compound, space group, case, functional, remark, result
FePd, R-3m, "(11-20) surface, 6.8 Å film", DFT (PBE), -, mean density of states in a window of roughly ±0.2 eV centred on E_F 1.001 states/eV per atom; spin polarization near E_F -59.99 %; maximum atom-resolved spin moment 3.071 μB
NbSn2Se6, "C2/m, no. 12", -, DFT-LDA, -, mean density of states in a window of roughly ±0.2 eV centred on E_F 0.279 states/eV per atom
rock-salt TaC, Fm-3m, "(001) surface, 4.5 Å film", DFT (r2SCAN), -, mean density of states in a window of roughly ±0.2 eV centred on E_F 0.333 states/eV per atom
nickel monosilicide, -, "(001) surface slab, about 14 Å thick, with Co for the outermost Ni", PBE+rVV10L, -, mean density of states in a window of roughly ±0.2 eV centred on E_F 0.308 states/eV per atom
MnP-type molybdenum monoarsenide, "Pnma, no. 62", -, DFT (PBEsol), -, mean density of states in a window of roughly ±0.2 eV centred on E_F 0.574 states/eV per atom
Ni, Fm-3m, "(111) surface, 10.0 Å film", PW91, -, mean density of states in a window of roughly ±0.2 eV centred on E_F 1.833 states/eV per atom; spin polarization near E_F -81.01 %; maximum atom-resolved spin moment 0.656 μB
ScVNO, R3m, -, DFT (PBEsol), doubtful, mean density of states in a window of roughly ±0.2 eV centred on E_F 0.584 states/eV per atom; average electron speed at the Fermi level 3.324 10⁵ m/s
nickel monoaluminide(0 0 1) surface, "P213, no. 198", 9.3 Å film, PW91, -, mean density of states in a window of roughly ±0.2 eV centred on E_F 0.368 states/eV per atom
ordered TaAs0.5P0.5, "P-6m2, no. 187", -, DFT (PBEsol), -, mean density of states in a window of roughly ±0.2 eV centred on E_F 0.158 states/eV per atom; average electron speed at the Fermi level 3.227 10⁵ m/s
Cu5Zn2(11-20) surface, "R-3m, no. 166", 6.6 Å film, DFT (PBEsol), -, mean density of states in a window of roughly ±0.2 eV centred on E_F 0.370 states/eV per atom
AuAgAl, "R3m, no. 160", -, RPBE, -, mean density of states in a window of roughly ±0.2 eV centred on E_F 0.252 states/eV per atom; average electron speed at the Fermi level 10.76 10⁵ m/s
NiPt, -, "(100) surface slab, about 9 Å thick ({111} on the underlying cubic axes)", BLYP, -, mean density of states in a window of roughly ±0.2 eV centred on E_F 1.633 states/eV per atom; spin polarization near E_F -66.62 %; maximum atom-resolved spin moment 0.822 μB
AuSn2(1 1 1) surface, "Fm-3m, no. 225", 15.3 Å film, revPBE, doubtful, mean density of states in a window of roughly ±0.2 eV centred on E_F 0.526 states/eV per atom
TaVH(0 1 0) surface, "Cm, no. 8", 8.1 Å film, DFT (PBE), -, mean density of states in a window of roughly ±0.2 eV centred on E_F 0.844 states/eV per atom
FeCo2, -, "(0001) surface slab, about 12 Å thick ({111} on the underlying cubic axes), with Ir for the outermost Co", PW91, -, mean density of states in a window of roughly ±0.2 eV centred on E_F 1.212 states/eV per atom; spin polarization near E_F 9.86 %; maximum atom-resolved spin moment 2.329 μB
YSn3(1 1 1) surface, "Pm-3m, no. 221", 10.6 Å film, r2SCAN+rVV10, doubtful, mean density of states in a window of roughly ±0.2 eV centred on E_F 0.548 states/eV per atom